First-principles data

BaSrMnS3 (Pnma, No. 62), at 600 K | r2SCAN+rVV10 | lattice thermal conductivity κL in the a direction 0.73 W m-1 K-1 | b-direction phonon thermal conductivity kph 1.4 W m-1 K-1 | LTC along the c-axis 0.77 W m-1 K-1
SrWON2 (Pca2_1, No. 29), at 300 K | r²SCAN | cutoff frequency for 50% of the phonon heat transport 73 cm-1 | cutoff frequency for 90% of the phonon heat transport 337 cm-1